{"formula": "SiGe", "sg": "P3m1", "case": "-1% uniaxial strain along [1-100]", "xc": "GFN1-xTB (tight binding)", "computed band gap [eV]": 0.28, "measured": "Si0.5Ge0.5 (alloy, amorphous): optical gap = 1.43 eV (film, hydrogenated a-Si,Ge:H, about 50 at.% Ge, magnetron sputtered, Tauc plot)"}
{"formula": "gallium aluminum nitride GaAlN2", "sg": "P3m1", "case": "biaxial ε_∥ = -0.8%, (10-10) plane", "xc": "HSE06@PBE", "computed band gap [eV]": 3.94}